According to DFT (r2SCAN), the Cl–C complex (Cl_O–C_Al) in α-Al2O3 in R-3c (net charge +2 e) (remark: such values missed their lab check, which had only other elements) has an initial-state Al 2p binding-energy shift from the perfect crystal (mean over 2 atoms 2.8 Å from the defect's centre) of 1.15 eV and an initial-state Al 2p binding-energy shift from the perfect crystal (one atom 4.2 Å from the defect's centre) of 0.58 eV.